Q: What does HSE06 hybrid DFT give for a native O interstitial adjacent to a Si-for-Hf substitution in ferroelectric orthorhombic HfO2 (charge +1, spin 1/2, about C1 symmetry, nucleus: Hf with 7 O at 2.02 to 2.26 Å, 3.11 Å from the atom with the most spin) (remark: the electron may be partly the host's own; the isotropic part lacks core polarization)?
A: The isotropic ¹⁷⁷Hf hyperfine coupling a is 15.9 MHz and the axial ¹⁷⁷Hf hyperfine coupling b (A∥ = a + 2b) is 4.55 MHz.